Computed values

Crystal; Space group; Case; Theory; Remark; Result
monoclinic Ga5Ir6Fe; C2/m; germanium-on-gallium substitution (site 3 of 3), 1 out of 10; r2SCAN; -; "lattice constant a 7.384 Å; lattice constant b 12.86 Å; lattice constant c 4.288 Å; mean distance from the doped site to its 8 nearest neighbours 2.592 Å; change in volume per atom 0.316 %"
monoclinic Nb4Ti2N3; Cm; hafnium-on-niobium substitution (site 3 of 3), 1 out of 12; PBEsol; -; density of states within about 0.4 eV of the Fermi level 0.455 states/eV per atom
monoclinic Al3V2; C2/m; neutral aluminum-on-vanadium antisite defect, calculated in a cell of 30 atoms; mBEEF; -; density of states within about 0.4 eV of the Fermi level 0.453 states/eV per atom
tetragonal In4CuMg; I4/mcm; -; r2SCAN+SOC; -; density of states within about 0.4 eV of the Fermi level 0.288 states/eV per atom
monoclinic PdTeSe; P2_1/m; -; PET-OMat-S (machine-learned potential); -; volume 23.2 Å³ per atom
tetragonal Mo2CaSrO8; I-4; -; r2SCAN; -; elastic Debye temperature 402.3 K
cubic IrHf3; Pm-3n; -; PET-MAD-S 1.6 (machine-learned potential); -; volume 19.2 Å³ per atom
tetragonal In4AgLa5; P4/mmm; (110) face, 10.4-Å-thick slab; HSE06; -; work function 2.87 eV
CrCo2Zn2; I4/mmm; neutral Cr vacancy, 25-atom cell, from the pure elements; r2SCAN+rVV10; -; defect formation energy 2.33 eV
tetragonal In3Te; P4/mmm; -; PBEsol; -; mean Fermi velocity 8.862 10⁵ m/s
tetragonal SnIn4Ni15; P4/mmm; -; PBEsol+DMFT; -; "largest lasting moment of a d shell in the paramagnet 0.196 μB; largest instantaneous moment of a d shell 0.999 μB"
trigonal CoAgK2H6; P-3m1; (11-20) face, 8.4-Å-thick slab; PBEsol; -; calculated smallest direct gap 1.161 eV
tetragonal IrV7; I4/mmm; titanium-on-vanadium substitution (site 2 of 3), 1 out of 28; r2SCAN; -; "lattice constant a 4.217 Å; lattice constant c 11.96 Å; mean distance from the doped site to its 8 nearest neighbours 2.612 Å; change in volume per atom 0.752 %"
hexagonal InMo3S3; P6_3/m; -; EV93; -; calculated gap between filled and empty levels 0.000 eV
hexagonal AlNbTiN; P-6m2; neutral aluminum vacancy (next to 6 Al and 6 Nb), calculated in a cell of 32 atoms; r2SCAN+SOC; -; density of states within about 0.4 eV of the Fermi level 0.468 states/eV per atom
trigonal NiSn2F6; P-3; (10-10) face, 10.1-Å-thick slab; PBEsol; -; net moment 0.22 μB per atom
tetragonal AlPd2Zr2Sb; I-42d; (110) face, 4.4-Å-thick slab; PBEsol; -; "mean distance to the nearest neighbour 2.581 Å; distance between the film's outermost nuclei 2.531 Å; shortest distance between two atoms 2.519 Å"
monoclinic GaFe5; C2/m; (100) face, 3.4-Å-thick slab; PBEsol; -; "density of states within about 0.2 eV of the Fermi level 0.926 states/eV per atom; largest spin moment on one atom 2.834 μB"
orthorhombic Cu3Pd4V; Pmma; neutral palladium-on-vanadium antisite defect, calculated in a cell of 32 atoms; r2SCAN; -; "mean outward shift of the defect site's first shell of neighbours 0.031 Å; largest shift of a host atom 0.092 Å"
triclinic Cu2Ba2SSe2; P-1; -; PBEsol; doubtful: it relaxed to a cell whose proportions differ from the given one's by over 8%; mean electron mass 0.29 electron masses
K2In2IBr5; P1; -; r2SCAN+D3(BJ); -; energy of formation -1.46 eV per atom
Mg2RhGa; P63/mmc; neutral Rh-on-Mg antisite, 32-atom cell, from the pure elements; HSE06; doubtful: it includes the strain energy of another functional's geometry; defect formation energy -0.93 eV
InGaNAs; Cm; (010) surface, 9.2 Å film; r2SCAN+rVV10; doubtful: the gap is so narrow that the bands may be crossed or inverted; calculated band gap 0.09 eV
monoclinic CrMoAs3P; Cm; -; HSE06; -; calculated band gap 0.00 eV